When orthorhombic VOBr (Pmmn, orthorhombic) is calculated with rVV10, the magnetization M is 0.67 μB per atom.